LAK ΔSCF on r²SCAN geometries gives an In atom (neighbours O at 2.04, 2.15, 2.17, 2.31 and 2.34 Å; nearest metal Ga at 3.39 Å; 1.57 Å from the defect) at an O vacancy (charge +2; the missing O was bonded to 2 In and 1 Ga; nearest metals In at 1.6 Å, Ga at 2.6 Å, In at 2.6 Å, Ga at 3.1 Å and Ga at 3.6 Å) in amorphous InGaO_x (In/Ga = 1/2) (remark: not checked against measurements; a learned potential made the glass; includes a lasting rearrangement of the glass; without the cell's charged background, about 0.2 eV higher per unit of positive charge) an In 3d core-level shift (CLS) from the mean In binding energy in the pristine film of 0.61 eV.
HSE06 ΔSCF on r²SCAN geometries predicts that an In atom (neighbours O at 2.06, 2.11, 2.17 and 2.24 Å; H at 1.88 Å; nearest metal Ga at 3.22 Å; 1.88 Å from the defect) at an O vacancy holding two H (charge 0; as two H on metals; the missing O was bonded to 4 In; nearest metals In at 2.2 Å, In at 2.2 Å, In at 2.3 Å, In at 2.4 Å and Ga at 3.7 Å) in amorphous InGaO_x (In/Ga = 2/1) (remark: not checked against measurements; a learned potential made the glass) has an In 3d core-level shift (CLS) from the mean In binding energy in the pristine film of -0.17 eV.
HSE06 ΔSCF on r²SCAN geometries predicts that an In atom (neighbours O at 2.12, 2.12, 2.14, 2.18 and 2.19 Å; nearest metal In at 3.10 Å; 3.3 Å from the defect) at interstitial H (charge +1; as a hydroxyl; nearest metals In at 2.4 Å, In at 2.6 Å, Ga at 3.0 Å, In at 3.1 Å and In at 3.3 Å) in amorphous In-Ga-Zn-O (In:Ga:Zn = 3:2:1) (remark: not checked against measurements; a learned potential made the glass; without the cell's charged background, about 0.2 eV higher per unit of positive charge) has an In 3d core-level shift (CLS) from the mean In binding energy in the pristine film of 0.31 eV.
PBEsol ΔSCF on r²SCAN geometries gives a titanium substitutional on indium (Ti_In) in InP (charge +1, atom: In with 4 P at 2.55 to 2.61 Å, 4.2 Å from the defect) (remark: such values missed their lab check, which had only other elements; one k-point can split like atoms by about 0.3 eV) an In 3d XPS chemical shift relative to the defect-free host of 0.24 eV.
r²SCAN ΔSCF gives an In atom (neighbours O at 2.14, 2.16, 2.16, 2.21, 2.34 and 2.39 Å; nearest metal Zn at 3.07 Å; 2.65 Å from the defect) at interstitial H (charge +1; as a hydroxyl; nearest metals In at 2.5 Å, In at 2.6 Å, In at 2.6 Å, In at 2.7 Å and Ga at 2.8 Å) in amorphous In-Ga-Zn-O (In:Ga:Zn = 4:1:1) (remark: not checked against measurements; a learned potential made the glass; without the cell's charged background, about 0.2 eV higher per unit of positive charge) an In 3d core-level shift (CLS) from the mean In binding energy in the pristine film of 0.50 eV.
PBEsol ΔSCF on HSE06 geometries predicts that an In atom (bonded to 4 O at 2.03 to 2.22 Å; 2.9 Å from the defect's centre; 5.7 Å into the amorphous InGaZnO4 from the other interface) at an O vacancy with added Cl (charge +1; 6.4 Å into the amorphous InGaZnO4 from the interface) in a stack of amorphous SiO2 on amorphous InGaZnO4 (model 2) (remark: atoms' shifts narrowly missed their lab check; one small model of the interface; includes a wider rearrangement of the stack) has a ΔE_B(In 3d) relative to the same atom in the defect-free system of -0.13 eV, an initial-state component of the In 3d CLS vs. the same atom in the defect-free cell of -0.10 eV and a core-hole screening contribution to the In 3d shift with respect to the same atom in the absence of the defect of -0.03 eV.
LAK ΔSCF on r²SCAN geometries gives an In atom (neighbours O at 2.07, 2.07, 2.10 and 2.15 Å; H at 1.81 Å; nearest metal Zn at 3.22 Å; 1.81 Å from the defect) at interstitial H (charge -1; as H on metal; nearest metals In at 1.8 Å, In at 1.9 Å, Zn at 2.7 Å, Zn at 3.4 Å and In at 3.4 Å) in amorphous In-Ga-Zn-O (In:Ga:Zn = 5:1:3) (remark: not checked against measurements; a learned potential made the glass; usually not the lowest form at this charge; includes a lasting rearrangement of the glass; without the cell's charged background, about 0.2 eV higher per unit of positive charge) an In 3d core-level shift (CLS) from the mean In binding energy in the pristine film of -0.37 eV.